Calculated properties

Crystal; Symmetry; Functional; Density of states N(E) averaged over approximately EF ± 0.4 eV [states/eV per atom]; Spin polarization ratio near the Fermi energy [%]; Largest on-site spin moment [μ_B]
orthorhombic Fe2NiIrGe8; Immm; DFT-r2SCAN; 0.267; 28.20; 1.124